Compound; Space group; Case; Functional; Remark; Result
(221) La3Ga surface; Pm-3m, #221; -; r2SCAN; -; surface energy 0.79 J/m²
Mg3Cr8SbF48; P-1, #2; -; r²SCAN+U+rVV10; -; volume 12.0 Å³ per atom
Ga2SnTe; I-42d, #122; -; TASK; -; theoretical band gap 0.61 eV
(0001) Zr3InC2 surface; P63/mmc, #194; -; the study of adsorption in HSE06+D4 (starting from r²SCAN's structures); -; adsorption energy of H by HSE06+D4 -1.62 eV
SrCu2GeS4; I-42m; -; r2SCAN; -; electronic permittivity by r2SCAN 6.90
V6Si5; Ibam, #72; -; PBEsol; -; "shear modulus 128 GPa; Young's modulus 317 GPa"
HgCd4Te5; R3m, #160; -; r²SCAN+rVV10; -; "density 6.18 g/cm³; energy above competing phases 2 meV/atom; cohesive energy 2.30 eV/atom"
ZrOTe; P4/nmm, #129; element: Li; the filling of voids (r²SCAN); -; Li atoms taken up per formula unit 0.5
(10-3) Fe9O10 surface; P-1, #2; -; r²SCAN+U; -; "adsorption energy of H2O on a metal or metalloid ion -0.69 eV; adsorption energy of NH3 on a metal or metalloid ion -0.78 eV; adsorption energy of H2O on a metal or metalloid ion less that of NH3 0.09 eV"
CdSiP2; P-4m2, #115; -; r²SCAN+rVV10; -; volume 21.0 Å³ per atom
RbInTe; Pnma, #62; -; rev-vdW-DF2; -; energy of formation -0.62 eV per atom
Hf5Si3; P63/mcm, #193; boron interstitial (B_i); r2SCAN; -; "binding energy of one added B atom 1.25 eV; volume that one added B atom takes up 3.8 Å³; change of the cell's net moment with one B atom added 0.00 μB"
NiRhAs6; C2/m; -; r2SCAN; -; bulk modulus 114 GPa
Gd2Ru3Al; P63/mmc; -; r2SCAN; -; "largest atomic moment 7.26 μB; magnetisation 1.31 T; size of the spin polarisation at Fermi level 8 %; lead of parallel spins over the best other order -56 meV per magnetic atom"
Zn2InAsTe2; P3m1, #156; -; HSE06; -; theoretical band gap 1.19 eV
MgV2O5; Cmcm, #63; -; r2SCAN; -; "density 3.40 g/cm³; cohesive energy 5.89 eV/atom"
Gd2Si2O7; P21/c, #14; -; BEEF-vdW; the magnetic order is undecided; "largest atomic moment 6.84 μB; magnetisation 0.00 T; lead of parallel spins over the best other order -1 meV per magnetic atom"
Zr2TiN2; C2/m, #12; neutral nitrogen vacancy defect (VN), N-rich limit; r2SCAN; -; defect formation energy 4.33 eV
stibioclaudetite (SbAsO3); P21/c, #14; -; evGW0; -; theoretical band gap 5.47 eV
Li2Rh3B2; Pbam, #55; -; r2SCAN; -; energy of formation -0.53 eV per atom
V2O5; C2/m; Si on V's site; the study of a defect (r²SCAN+rVV10, along one configuration coordinate); -; "defect's Huang-Rhys factor 21.5; room-temperature width of the acceptor's emission band 0.596 eV"
Ag2InGaTe4; I-4; (101) surface; r²SCAN+rVV10; -; "semilocal electron affinity 4.49 eV; semilocal ionisation energy 5.18 eV"
(031) Ti4Mo2Si5 surface; Ibam, #72; -; r2SCAN; -; surface energy 2.24 J/m²
CsAg2BiS3; P21/c; -; G0W0 with spin-orbit coupling; -; theoretical band gap 1.34 eV
La3HfBi5; P63/mcm; -; r2SCAN; -; "shear modulus 30 GPa; Young's modulus 77 GPa"
(101) YCoNi surface; Imma, #74; -; r2SCAN; -; work function 2.90 eV
MgHg4Te5; I-4m2, #119; -; r2SCAN; -; "density 6.92 g/cm³; energy above competing phases 6 meV/atom; cohesive energy 1.86 eV/atom"
V3Rh2; I4/mmm, #139; -; r2SCAN; -; energy of formation -0.30 eV per atom
HfNbO4; I41md, #109; -; r²SCAN+rVV10; -; volume 12.2 Å³ per atom
AgGaTeSe; I212121, #24; -; an optimally tuned hybrid with spin-orbit coupling; -; theoretical band gap 1.40 eV
TlGd2CuSe4; Cmcm, #63; neutral selenium vacancy defect (VSe), Se-rich limit; r²SCAN+rVV10; -; defect formation energy 3.57 eV
TaAs; I41md; (110) surface; r2SCAN; -; surface energy 2.05 J/m²